Formula	Case	Functional	d(Si–H) at the defect [Å]
θ-Al₂O₃	Si-H pair (Si_Al–Hᵢ), defect charge 0, C1 point symmetry	RPBE at r²SCAN's lattice	1.504